Simulation summary

Formula	Space group	Case	Theory	CBM depth below vacuum [eV]
Bi2Sb2S3Te3	-	neutral S vacancy (next to 1 Bi and 2 Sb) in a sheet, 20-atom cell	HSE06	4.39
K2Mg2O7Si2(10-10) surface	P-31m, #162	4.4 Å thick layer	r²SCAN	0.83
BKS2(11-20) surface	R-3c, #167	7.8 Å thick layer	HSE06	0.83
C2ScSe2Y3(11-20) surface	P3m1, #156	5.5 Å thick layer	HSE06	2.97
In4P3As	R3m	(11-20) surface, 6.3 Å film	r²SCAN+D4	4.47
AsAu2Ca2Sb(11-20) surface	P3m1, #156	9.0 Å thick layer	PBEsol	3.32
CrFrSe2	-	(11-20) thin film, thickness: approx. 8 Å, indexing: ordered cell	PBEsol	2.83
CrISe	Pmmn, #59	ultrathin sheet, layer count 2	HSE06	5.06